Computed values

Calculations on the band of the twist of CH2 bonded to C and Si (mixed with the rock of CH3 bonded to C; the higher in wavenumber of 2 such; one mode per cell) at the reacting site after the step O-H* + O-Si(nPr)Cl2* → (O)2Si(nPr)Cl* + HCl (earlier: Si(nPr)Cl3 binds at O-H and loses Cl as HCl) on amorphous SiO2 with 4.1 OH per nm² (1.5 nm² cell) with r2SCAN+rVV10 (remark: one small patch, and a learned potential made the glass; the product may have lower forms) yield a contrib. of named motion to band of 39 %.